{"formula": "Cs2PtH4(100) surface", "sg": "P42/mnm, #136", "case": "6.1 Å thick film", "xc": "vdW-DF3-opt1", "electron affinity [eV]": 1.44}
{"formula": "CsAcSSe(11-20) surface", "sg": "R3m, #160", "case": "6.7 Å thick film", "xc": "HSE06", "electron affinity [eV]": 1.66}